Formula; Case; Functional; ΔS of reaction at 1 bar and 298 K [J/(mol K)]; ΔZPVE from reactants to products [kJ mol⁻¹]
gas-phase ligand exchange Rh(acac)(cod) + SiH2Cl2 → Rh(cod)Cl + SiH2ClOC(CH3)(CHC(CH3)(O)); acac: acetylacetonate, cod: 1,5-cyclooctadiene; ωB97X-D3(BJ); 30.7; 0.7
gas-phase abstraction pathway from SnCl2 + SiH3 to SnCl + SiH3Cl; -; ωB97X-D3(BJ); -17.6; 10.4